Computed values

Rb$_{2}$Na$_{2}$OBr$_{2}$ (I4/mmm, tetragonal); PBE+D3(BJ); computed direct gap E$_{g}$,dir: 0.983 eV
Ba3ZrTi2O9 (P4/mmm), +1.5% shear strain between [100] and [001]; HSE06; computed direct gap E$_{g}$,dir: 3.355 eV
cubic KGeI$_{3}$; HSE06@PBE; computed direct gap E$_{g}$,dir: 0.692 eV
ZnSiO$_{3}$ (Imm2, orthorhombic), input structure: Imm2; RPBE; computed direct gap E$_{g}$,dir: 2.621 eV